First-principles data

Q: What does r2SCAN+rVV10 with HSE06 band edges give for N on P's site in zinc-blende InP (space group F-43m) (in the growth that favours it most)?
A: The formation energy ΔEf with the Fermi level at the center of the bandgap is 1.53 eV.

Q: What does DFT-r2SCAN give for the tetragonal CdMgSi2P4 (001) surface (space group No. 82) (a half layer of P termination above CdSi, from the bulk band edges)?
A: The VBM depth below vacuum is 5.99 eV.